Computed values

crystal & space group & functional & result \\
\hline
Sc6Cu2O & P21/c & r²SCAN & electron population outside the atomic regions per formula unit 0.68 \\
cubic Zr$_{2}$C & Fd-3m & r²SCAN & shear modulus 72.3 GPa; Young's modulus 184 GPa; Poisson's coefficient ν 0.27; ρ$_{calc}$ 6.16 g cm⁻³; K 133 GPa; universal anisotropy index A^U 1.1 \\
ScAg2In4 & P4/mmm & r²SCAN & In 5p PDOS per atom integrated over occupied states 2.2; occupied In 5p band center relative to the Fermi level -3.16 eV \\
RbK2MnCl6 & P21/c & r²SCAN+U+rVV10 & net magnetic moment μ 0.4 Bohr magnetons per atom \\